Computed values

non-crystalline La2O3, reaction La-O + HBr → La-Br + H-O of one molecule with one La-O bond, at one 2.53 Å bond picked for a low transition state, with the attacked La bonded to 6 O, and the leaving O to 4 La at angles of 98°, 106° and 139° to the bond / r2SCAN+rVV10 (remark: this method missed its lab check on reaction energies; a learned potential made the glass; other bonds change too; the search is unsure in glasses with a metal; the molecule falls apart with no barrier; the attacked bond doesn't fully break; includes a lasting rearrangement of the glass) / Gibbs energy of reaction Δ_rG (25 °C, all partial pressures 1 bar): -2.06 eV / Gibbs energy of reaction Δ_rG (400 °C, all partial pressures 1 bar): -1.48 eV / Gibbs energy of reaction Δ_rG (900 °C, all partial pressures 1 bar): -0.74 eV
adsorbed cyclo-CCHCH2CHCCHCH2CH on the (111) surface of platinum / RPBE//rev-vdW-DF2 (remark: the same calculation in rev-vdW-DF2 missed its lab check) / formation energy referenced to gas-phase CH4 and H2: 10.38 eV
HCHO* → CH2* + O* on Al/Cu-terminated η2-CuAl(001) (axes b < c < a) / r2SCAN+rVV10//rev-vdW-DF2 (remark: the same calculation in rev-vdW-DF2 missed its lab check) / E_TS − E_IS, with the adsorbed reactant as initial state: 0.98 eV / transition-state level on the energy profile, with the gas-phase reactant as zero: -1.25 eV
amorphous multicomponent oxide with In, Ga and Zn cations in a mole ratio of 3:2:1, In atom (bonded to 5 O; to 6 O without the defect; 3.60 Å from the defect) at interstitial H (charge -1; as a hydroxyl; nearest metals Ga at 2.4 Å, Ga at 2.5 Å, In at 2.6 Å, In at 2.9 Å and Ga at 3.3 Å) / r²SCAN (remark: not checked against measurements; a learned potential made the glass; metals trap two of the electrons, and in HSE06 such forms are almost never as stable as charge +1; without the cell's charged background, about 0.2 eV higher per unit of positive charge; with the core hole its sign may differ) / initial-state contribution to the In 1s binding energy shift from the average over In atoms in the defect-free film: 0.18 eV / initial-state In 1s core-level binding energy shift relative to the same atom in the defect-free structure: 0.05 eV
oxygen vacancy (V_O) in amorphous InGaZnO4 quenched at 270 K/ps, 168-atom sample no. 8 / HSE (remark: a learned potential made the glass; not checked against measurements; the RPA puts such levels lower in energy) / trap depth below E_C of the (+2/0) level, with the energetically preferred site taken for each charge: 0.03 eV
hydroxylated α-Al2O3(0001), with 15.3 bridging OH per nm², surface O atom (bonded to 2 Al, and to Al of the adsorbate; level with the adsorbate-free surface's top heavy atom) beside the adsorbed product of the step O-AlMe(OiPr)* + H2O → O-Al(OH)(OiPr)* + CH4 (earlier: AlMe2(OiPr) monomer binds at O-H and loses Me as CH4), coverage 0.73 per nm² / r2SCAN on r2SCAN+rVV10 geometries (remark: the product may have lower forms) / ground-state partial charge on O from Bader analysis: -1.65 e / final-state partial charge on O from Bader analysis, including the charge of the core hole: -0.92 e
adsorbate-free Pd (111) facet, F atom (bonded to 3 Pd of the surface; one of 2 alike) of reacted F2 (split into 2 × F (on Pd)), coverage 0.95 per nm² / r2SCAN+rVV10 (remark: other products may be lower) / shortest F(adsorbate)–Pd(surface) bond length: 2.21 angstrom / longest F–Pd bond length to the surface: 2.24 angstrom / height relative to the topmost heavy atom of the surface before adsorption: 1.5 angstrom
NH3-assisted hydrolysis of the Ge-H bond in GeH2(SiH3)-H, a SiGe cluster model, in water, 3 further explicit waters, etchant at 1 mol/L, direct path with no adduct / ωB97M-V/SMD//B3LYP-D4 (remark: this method missed its lab check) / electronic complexation energy (reactant complex minus separated reactants): -19.8 kJ/mol / transition-state electronic energy relative to separated reactants, Ge-O bond making, Ge-H scission and 2 H transfers: 108.6 kJ/mol / electronic energy of the product complex relative to the isolated reactants: 2.0 kJ/mol
luzonite Ga0.75Al0.25As, antimony dopant on a gallium site (SbGa), an ordered alloy / HSE / full width at half maximum of the emission band at 300 K for electron capture at charge +2: 0.25 eV
Cl2 on α-cristobalite SiO2 (101) with 4.9 F per square nanometre, coverage 0.61 per nm², intact / r2SCAN+rVV10 (remark: not checked against measurements) / adsorption energy (negative if bound): -0.28 eV
the gas-phase ligand exchange RuCl2(CO)3 + SiH3N(CH3)2 → Ru(N(CH3)2)Cl(CO)3 + SiH3Cl / collision-limit rate theory on ωB97M-V//ωB97X-D3(BJ) (remark: not checked against measurements; no saddle was found, and the real rate may be far lower; the pair may be trapped as a complex) / log10 k_∞ at 100 °C (upper limit, k_∞ in cm³ molecule⁻¹ s⁻¹): -11.6 / log10 k_∞ at 200 °C (upper limit, k_∞ in cm³ molecule⁻¹ s⁻¹): -11.4 / log10 k_∞ at 300 °C (upper limit, k_∞ in cm³ molecule⁻¹ s⁻¹): -11.3 / log10 k_∞ at 400 °C (upper limit, k_∞ in cm³ molecule⁻¹ s⁻¹): -11.2
substitution of Si by Ru at the coherent interface formed by C54 TiSi2(001) and the O-terminated (0001) surface of α-quartz SiO2, one solute atom per 0.59 nm², matched at 1:1 surface cells, rotated by 0.1°, SiO2 strained by -2.9% and -3.4%, with a the shortest axis and c the longest / r²SCAN (remark: not checked against measurements; an idealized interface, with no sites tried inside the SiO2; may depend strongly on the coverage; the host has moments that may be an artifact; the conductor would break within itself first; the fracture surfaces are metastable; the bare oxygen-rich face may have a lower form) / fracture-surface segregation energy of a substitutional solute relative to bulk TiSi2, solute on the TiSi2 side (negative if bound): -2.21 eV